Simulation summary

[optB88-vdW] Y2PdGe2 (P4/mbm), (100) surface, 13.5 Å film: E_vac − EF = 3.5 eV
[DFT (PBEsol)] USiSe (I4/mmm, tetragonal): density of states within about 0.4 eV of the Fermi energy = 1.694 states/eV per atom, spin polarisation in the vicinity of the Fermi level = 58.15 %, largest single-site spin moment (m_max) = 1.388 μ_B
[HSE06 hybrid DFT] Rb2K2BeAs2, (11-20)-cut slab, thickness t ≈ 8 Å (ordered-cell indices), Mg substitution at the outermost Be sites: EA = 2.4 eV
[r2SCAN meta-GGA] Hf3WO8 (P2), neutral O vacancy (site 1 of 4), 24-atom cell, from the pure elements: defect formation enthalpy ΔHf = 5.6 eV
[PBEsol+DMFT] Ca2CrTaO6 (C2/m) (remark: not the ground state): largest lasting magnetic moment of any d shell in the paramagnetic regime = 2.891 μ_B, instantaneous d-shell moment (maximum over sites) = 3.039 μ_B
[MACE-MPA-0 (machine-learned potential)] CsUO3Br (P2_1/m, monoclinic): bulk modulus K = 21 GPa
[r2SCAN meta-GGA] Cu7Al3 (C2/m): density of states within about 0.2 eV of the Fermi energy = 0.252 states/eV per atom
[r²SCAN+D4] MgCd2Zn3S6 (P3m1), Cl substituting for S (site 3 of 6), 1 in 24 (remark: doubtful: it includes the strain energy of another functional's geometry): substitutional energy = 1.1 eV
[DFT (PBEsol)] La3Ir7Rh2 (C2/m, monoclinic), cobalt-for-rhodium substitution, 1 in every 6 substituted: substitutional energy = 0.3 eV
[DFT (PBEsol)] BaO2F (R3m, rhombohedral), neutral vacancy on the oxygen sublattice (5-fold site), 32 atoms per supercell: density of states within about 0.4 eV of the Fermi energy = 0.869 states/eV per atom
[PET-OMat-S (machine-learned potential)] BaSc2As2 (I4/mmm): C44 = 18.47 GPa, polycrystalline Poisson's ratio ν (Hill average) = 0.280, polycrystalline longitudinal elastic wave velocity vl = 3.779 km s⁻¹, shear sound speed (polycrystalline) = 2.089 km s⁻¹, Debye temperature from elastic constants = 230.2 K
[r²SCAN+SOC] Zr5MoRh4 (P4/mmm), (110) surface, 4.7 Å film: E_vac − EF = 3.8 eV